{"formula": "aluminium nitride (AlN)", "case": "Ga_Al–V_N complex, charge -2, spin 1/2, about Cs symmetry, nucleus: N with 4 Al at 1.88 to 2.01 Å, 2.01 Å from the atom with the most spin, mean of 2 alike", "xc": "DFT-HSE06", "¹⁴N A-tensor eigenvalue of smallest magnitude [MHz]": 15.9, "nitrogen-14 hyperfine interaction tensor eigenvalue with the middle absolute value [MHz]": 16.1, "largest-magnitude principal value of the ¹⁴N hyperfine tensor [MHz]": 20.0, "core polarisation term of the ¹⁴N isotropic HFCC [MHz]": -0.92}